First-principles data

| formula | space group | theory | Debye temperature derived from elastic moduli [K] |
|---|---|---|---|
| Tl2BaSn2Te4 | C2/m | PBEsol | 142.5 |
| KIn2TaSe4 | I-42m | N12 | 132.5 |
| IrPt2Pd | P4/mmm | PBEsol | 300.6 |
| Na2MgSiSe4 | I-42m | PBEsol+D4 | 229.4 |
| HfCuNi | I4mm | PBEsol | 321.1 |
| Nb2VAu | P4/mmm | PBEsol | 252.4 |
| Pt2PdGa | P4/mmm | PBEsol | 269.2 |
| Hg2Sn2Bi3As | C2 | PET-OMAD-S (machine-learned potential) | 110.9 |
| PdAlTe4 | C2/m | PBEsol | 194.6 |
| CsKPdO2 | C2/m | PBEsol | 235.3 |
| Li2RbPS4 | I-42m | SOGGA | 294.2 |
| Ti3GaC | Cmcm | PBEsol | 622.1 |
| Co4CuAgAl2 | Cmmm | EAM (force field) | 332.7 |
| ordered ZrTa0.5Nb2.5Se6 | P1 | PBEsol | 278.6 |
| Na2SnGeI6 | R3 | PBEsol | 128.4 |
| RhCu2Ga | P4/mmm | HSE06 | 393.2 |